| compound | symmetry | theory | remark | result |
|---|---|---|---|---|
| Br6 Pu1 Tl2 | #162 | r2SCAN+rVV10 | - | electron mass (along c) 11 m_e |
| C16H13CuIN2P | #2 | r2SCAN+rVV10 | - | theoretical band gap 2.12 eV |
| O8 Rb3 Sc1 Ta2 | #164 | DFT (r2SCAN) | - | theoretical band gap 4.71 eV |
| H2 O2 Sr1 | #62 | DFT (r2SCAN) | - | electron mass (along b) 0.43 m_e; electron mass (along a) 0.50 m_e; electron mass (along c) 0.50 m_e |
| Cu1 Ni5 | #123 | DFT (r2SCAN) | - | electrons per atom (filled shells, Ni 3d) 8.8; band centre from the Fermi level (filled shells, Ni 3d) -2.30 eV; electrons per atom (filled shells, Cu 3d) 9.8; band centre from the Fermi level (filled shells, Cu 3d) -3.05 eV |
| Au1 Pd1 Ta1 Ti1 | #99 | DFT (r2SCAN) | - | absorption of a small sphere in water (400 to 700 nm) 12 μm²/μm³; absorption of a small sphere in water (700 to 1350 nm) 3.9 μm²/μm³ |
| K2Li4UO6 | P-3m1 | r2SCAN shifted to the HSE06 gap+SOC | - | refractive index at 589 nm (across c) 1.79; refractive index at 589 nm (along c) 1.78 |
| F6 Zn1 Zr1 | #148 | DFT (r2SCAN) | - | distance to the next valence band 0.00 eV |
| (CH3NH3)2KRuBr6 | #164 | r2SCAN+rVV10 | - | volume 14.7 Å³ per atom |
| B6 Os8 Y3 | #69 | DFT (r2SCAN) | - | interband ε2 (0.5 eV) 88; interband ε2 (0.75 eV) 57; interband ε2 (1 eV) 46; interband ε2 (1.25 eV) 34; interband ε2 (1.5 eV) 25; interband ε2 (2 eV) 18 |
| B4 Cr1 Mn1 | #71 | DFT (r2SCAN) | - | energy of formation -0.35 eV per atom |
| Li2Cu2Br5 | P-1 | r2SCAN+rVV10 | - | hole mass (at 5° from a) 1.5 m_e; hole mass (at 13° from the normal to the ab plane) 4.3 m_e; hole mass (at 13° from the normal to the ac plane) 32 m_e |
| EuPt2H6 | P4/mmm | DFT (r2SCAN) | - | resistivity times mean free path along worst axis 13.0 ×10⁻¹⁶ Ω m² |
| Ba1 Ce2 Cu1 Se5 | #140 | r2SCAN+rVV10 | - | hole mass (in the ab plane) 3.3 m_e; hole mass (along c) 2.6 m_e |
| Ga2 Mg1 Ni3 | #191 | DFT (r2SCAN) | - | states at the Fermi level per eV per atom of its element (Ni 3d) 0.30; states at the Fermi level per eV per atom of its element (Ga 4s) 0.031; states at the Fermi level per eV per atom of its element (Ga 4p) 0.29 |
| Ir2 Ni15 Sc2 | #166 | DFT (r2SCAN) | - | states at the Fermi level per eV per atom of its element (Sc 3d) 0.33; states at the Fermi level per eV per atom of its element (Ni 3d) 0.95; states at the Fermi level per eV per atom of its element (Ir 5d) 0.96 |
| F1 O2 V1 | #9 | DFT (r2SCAN) | - | hole mass (at 18° from the normal to the bc plane) 1.9 m_e; hole mass (at 18° from c) 4.3 m_e; hole mass (along b) 6.2 m_e |
| SmScGe2O7 | C2 | DFT (r2SCAN) | 4f levels left out | theoretical least direct gap 4.66 eV |
| Br2 F6 Ru1 | #2 | r2SCAN+rVV10 | - | mean Bader charge (Ru) 2.53 e; mean Bader charge (Br) 0.43 e; mean Bader charge (F) -0.56 e |
| Ag1 In3 Y4 | #123 | DFT (r2SCAN) | - | mean Bader charge (Y) 1.47 e; mean Bader charge (Ag) -1.55 e; mean Bader charge (In) -1.44 e |
| CuV2Te2O10 | P-1 | r2SCAN+U | - | electrons per atom (filled shells, Te 5p) 1.8; band centre from the valence band top (filled shells, Te 5p) -4.49 eV; electrons per atom (filled shells, O 2p) 4.9; band centre from the valence band top (filled shells, O 2p) -2.94 eV |
| Al19 Co6 Pr2 | #12 | DFT (r2SCAN) | - | mean Bader basin volume (Pr) 20.5 Å³; mean Bader basin volume (Co) 29.6 Å³; mean Bader basin volume (Al) 10.5 Å³ |
| Ge2 La1 Pd5 Y1 | #123 | DFT (r2SCAN) | - | field gradient Vzz (Ge) 5.87 ×10²¹ V/m²; field gradient's asymmetry (Ge) 0.00; quadrupole coupling size (Ge) 27.8 MHz; highest NQR line (Ge) 4.64 MHz |
| Ca1 Ir2 Ti2 | #139 | DFT (r2SCAN) | - | shear modulus 33.8 GPa; Young's modulus 93.6 GPa; Poisson ratio 0.39; density 8.92 g/cm³; hydrostatic bulk modulus 136 GPa; universal anisotropy index 1.3 |